Computed values

Q: What does r²SCAN give for Ta₄WCr (P4/mmm)?
A: The log moment slope with log volume is 6.14 and the hydrostatic bulk modulus is 218 GPa.

Q: What does r²SCAN give for La₃AlSi₂ (Pnma)?
A: The log moment slope with log volume is 2.63 and the hydrostatic bulk modulus is 50.3 GPa.

Task: estimate the r²SCAN result for Zr₆TiNb (I4/mmm).
Answer: log moment slope with log volume 4.11 and hydrostatic bulk modulus 87.6 GPa

Task: estimate the r²SCAN result for MnSn2 (Fddd).
Answer: log moment slope with log volume 1.04 and hydrostatic bulk modulus 54.4 GPa

Q: What does r²SCAN give for AlTi2V2N3 (P63/mmc)?
A: The log moment slope with log volume is 2.98 and the hydrostatic bulk modulus is 210 GPa.

Task: estimate the r²SCAN result for ScTiSb (P4/nmm).
Answer: log moment slope with log volume 2.54 and hydrostatic bulk modulus 94.5 GPa

Q: What does r²SCAN give for La₃Mg₅Ag₂ (P4/mbm)?
A: The log moment slope with log volume is 1.33 and the hydrostatic bulk modulus is 44.4 GPa.

Task: estimate the r²SCAN result for ThAl (Cmcm).
Answer: log moment slope with log volume 1.12 and hydrostatic bulk modulus 73.4 GPa

Task: estimate the r²SCAN result for half-Heusler MnNiSb (F4̄3m).
Answer: log moment slope with log volume 0.26 and hydrostatic bulk modulus 110 GPa

Task: estimate the r²SCAN result for FeNiGa₂ (P4/mmm).
Answer: log moment slope with log volume 1.43 and hydrostatic bulk modulus 150 GPa

Task: estimate the r²SCAN result for Sc₂Ni₃IrSn₄ (P4̄m2).
Answer: log moment slope with log volume 8.69 and hydrostatic bulk modulus 98.2 GPa

Q: What does r²SCAN give for CaTi₂Ga₄ (I4/mmm)?
A: The log moment slope with log volume is 1.54 and the hydrostatic bulk modulus is 87.8 GPa.

Q: What does r²SCAN give for Co₃RuAl₄ (P4/mmm)?
A: The log moment slope with log volume is 5.87 and the hydrostatic bulk modulus is 180 GPa.

Q: What does r²SCAN give for ScCo5 (P6/mmm)?
A: The log moment slope with log volume is 0.65 and the hydrostatic bulk modulus is 162 GPa.

Q: What does r²SCAN give for Fe5Ni6Pd (Cmmm)?
A: The log moment slope with log volume is 0.61 and the hydrostatic bulk modulus is 189 GPa.

Q: What does r2SCAN+U give for Ca₄CoO₆ (R3̄c)?
A: The log moment slope with log volume is 1.18 and the hydrostatic bulk modulus is 124 GPa.

Q: What does r²SCAN give for Cr₂PdPt₆ (C2/m)?
A: The log moment slope with log volume is 0.85 and the hydrostatic bulk modulus is 224 GPa.

Task: estimate the r2SCAN+rVV10 result for CrTa₂S₆ (C2/m).
Answer: log moment slope with log volume 0.25 and hydrostatic bulk modulus 33.1 GPa

Q: What does r²SCAN give for Fe3ZnAl4 (P4/mmm)?
A: The log moment slope with log volume is 1.08 and the hydrostatic bulk modulus is 127 GPa.

Q: What does r2SCAN+U give for Mn2Pt2O7 (Fd-3m)?
A: The log moment slope with log volume is 0.71 and the hydrostatic bulk modulus is 184 GPa.

Task: estimate the r2SCAN+rVV10 result for monoclinic vanadium ditelluride.
Answer: log moment slope with log volume 0.66 and hydrostatic bulk modulus 33.0 GPa

Q: What does r²SCAN give for ThMoB₄ (Cmmm)?
A: The log moment slope with log volume is 3.27 and the hydrostatic bulk modulus is 225 GPa.

Q: What does r²SCAN give for Fe₆CoSi (P4/mmm)?
A: The log moment slope with log volume is 0.61 and the hydrostatic bulk modulus is 184 GPa.

Q: What does r²SCAN give for CaCo2GeAs (I4mm)?
A: The log moment slope with log volume is 3.04 and the hydrostatic bulk modulus is 90.3 GPa.

Q: What does r2SCAN+U give for MgFeV(P₂O₇)₂ (P1)?
A: The log moment slope with log volume is 0.05 and the hydrostatic bulk modulus is 65.4 GPa.

Task: estimate the r²SCAN result for HfNbFeSi₂ (C2/m).
Answer: log moment slope with log volume 5.51 and hydrostatic bulk modulus 171 GPa

Q: What does r²SCAN give for Ni₂RhGe (Fmmm)?
A: The log moment slope with log volume is 1.62 and the hydrostatic bulk modulus is 214 GPa.

Q: What does r²SCAN give for Ti₂FeNiPt₂Ga₂ (P4̄m2)?
A: The log moment slope with log volume is 1.40 and the hydrostatic bulk modulus is 187 GPa.

Q: What does r²SCAN give for Pt2MnAl (I4/mmm)?
A: The log moment slope with log volume is 0.37 and the hydrostatic bulk modulus is 190 GPa.

Q: What does r²SCAN give for Mn₄BiSb₃ (Pmm2)?
A: The log moment slope with log volume is 0.71 and the hydrostatic bulk modulus is 47.8 GPa.

Task: estimate the r²SCAN result for Ti₂Ni₉Zn (P4/mmm).
Answer: log moment slope with log volume 1.29 and hydrostatic bulk modulus 206 GPa

Task: estimate the r2SCAN+U result for Ba₃Fe₂ScO₉ (P3̄m1).
Answer: log moment slope with log volume 0.70 and hydrostatic bulk modulus 135 GPa